Computed values

gaseous SiH3(hmds), name: (bis(trimethylsilyl)amino)silane by ωB97M-V//ωB97X-D3(BJ) → change in cation energy upon geometry optimization from the neutral structure -0.52 eV
gaseous AsOBr3, name: tribromooxoarsenic by ωB97M-V//ωB97X-D3(BJ) → change in cation energy upon geometry optimization from the neutral structure -0.67 eV, energy change of the anion on relaxation from the neutral geometry -1.07 eV
gaseous Zn(OH), name: hydroxozinc by ωB97M-V//ωB97X-D3(BJ) → change in cation energy upon geometry optimization from the neutral structure -0.08 eV, energy change of the anion on relaxation from the neutral geometry -0.09 eV
gaseous SiH(OEt)3, name: triethoxysilane by ωB97M-V//ωB97X-D3(BJ) → change in cation energy upon geometry optimization from the neutral structure -0.73 eV
gaseous AsF5, name: arsenic pentafluoride by ωB97M-V//ωB97X-D3(BJ) → energy change of the cation on relaxation from the neutral geometry (cation consists of weakly bound fragments) -1.71 eV, energy change of the anion on relaxation from the neutral geometry -1.97 eV
gaseous OCH2CF3, name: 2,2,2-trifluoroethoxyl radical by ωB97M-V//ωB97X-D3(BJ) → ΔE for cation relaxation from the neutral equilibrium structure to a rearranged structure -3.83 eV, energy change of the anion on relaxation from the neutral geometry -0.20 eV
gaseous Cu(OtBu), name: (tert-butoxo)copper by ωB97M-V//ωB97X-D3(BJ) → change in cation energy upon geometry optimization from the neutral structure -0.17 eV, energy change of the anion on relaxation from the neutral geometry -0.06 eV
gaseous PbF4, name: lead tetrafluoride by ωB97M-V//ωB97X-D3(BJ) → change in cation energy upon geometry optimization from the neutral structure -1.31 eV, energy change of the anion on relaxation from the neutral geometry -0.74 eV